DFT results

gaseous PbBr3⁻ (singlet, anion of: lead tribromide) was studied in ωB97X-D3(BJ), where its Pb(center)–Br(ligand) distance equals 2.682 angstrom, its smallest Br–Pb–Br bond angle equals 98 ° and its widest Br–Pb–Br angle equals 99 °.